Simulation summary

* initially bare TiN(100) surface with N replaced by 2 O (8.4 per nm²), recoil ejection of TiO from the surface, TiO with its shared ligands kicked outward normal to the surface, its Ti bonded to 3 surface O atoms and its O atoms making 1 bonds to surface Ti, Ti 0.61 Å under the uppermost atom, 0.71 nm², 0 K, one run at 13.89 eV recoil: r²SCAN molecular dynamics net spin moment inside the atomic spheres of the TiO at 8.35 fs 0.00 Bohr magnetons, net spin moment inside the atomic spheres of the TiO at 17.56 fs 0.72 Bohr magnetons, net spin moment inside the atomic spheres of the TiO at 27.3 fs 0.84 Bohr magnetons, net spin moment inside the atomic spheres of the TiO at 37.92 fs 0.90 Bohr magnetons, net spin moment inside the atomic spheres of the TiO at 52.74 fs 1.10 Bohr magnetons, net spin moment inside the atomic spheres of the TiO at 68.64 fs 1.24 Bohr magnetons